First-principles data

Within r2SCAN, Nb substituting for Hf (15-fold site) in hexagonal Hf₅Si₃ in No. 193 (5% Nb-doped) is found to have a DOS within ~0.4 eV of EF of 0.493 states/eV per atom. Within PBE, Nb substituting for Zr in trigonal ZrTiN₂ in No. 156 (1 in every 9 substituted) is found to have a DOS within ~0.4 eV of EF of 0.317 states/eV per atom. Mo substituting for Zr in rhombohedral Zr₂CN in No. 166 (1 in every 14 substituted) was studied in PBE, where its DOS within ~0.4 eV of EF equals 0.247 states/eV per atom. Within RPBE, Hf substituting for W in orthorhombic TaWN₂ in No. 25 (doped with 25% Hf, biaxially strained by +1% in the (010) plane ({11-20} in parent hexagonal indices)) is found to have a DOS within ~0.4 eV of EF of 0.267 states/eV per atom. Within PBE, rhombohedral Hf₂CN in No. 166 is found to have a DOS within ~0.4 eV of EF of 0.217 states/eV per atom. hexagonal HfZrN₂ in No. 187 (with -1.2% equibiaxial strain applied parallel to (0001)) was studied in PW91, where its DOS within ~0.4 eV of EF equals 0.261 states/eV per atom. trigonal CoCu₅ in No. 164 was studied in PBEsol, where its DOS within ~0.4 eV of EF equals 0.534 states/eV per atom, its spin polarization near the Fermi level equals -40.41 % and its largest on-site spin moment equals 1.607 μB. Within LDA, the neutral Si vacancy (site 3 of 3) in trigonal SnSi₃Ge₄ in No. 156 (simulation box of 32 atoms) is found to have a DOS within ~0.4 eV of EF of 0.186 states/eV per atom.